Computed values

r²SCAN gives V_Zr in monoclinic ZrO2 (M_tot = 0 μ_B at q = -2, M_tot = 1 μ_B at q = -3, metastable state at q = -3) (remark: one charge is never the lowest (negative U)) a configuration coordinate displacement ΔQ for the -2/-3 transition of 6.98 amu^½ Å and a maximum atomic displacement between charge states -2 and -3 of 1.16 angstrom.

r²SCAN predicts that P_N in beta-Si3N4 (N sublattice position coordinated by 3 Si atoms, mean separation 1.74 Å, total spin magnetization 1 μB (charge state -1), 0 μB (charge state -2), metastable state of the -1 defect) (remark: one charge is never the lowest (negative U)) has a configuration coordinate displacement ΔQ for the -1/-2 transition of 2.05 amu^½ Å and a maximum atomic displacement between charge states -1 and -2 of 0.33 angstrom.